Computed values

VHfSi2Ge2 (F222, No. 22)
functional: GGA-PBE
remark: doubtful: it includes the strain energy of another functional's geometry
energy relative to the composition-weighted average of VSiGe and HfSiGe in their F222 forms: 54.29 meV atom⁻¹

V3HfSi4Ge4 (C222, No. 21)
functional: GGA-PBE
remark: doubtful: it includes the strain energy of another functional's geometry
energy relative to the composition-weighted average of VSiGe and HfSiGe in their F222 forms: 34.76 meV atom⁻¹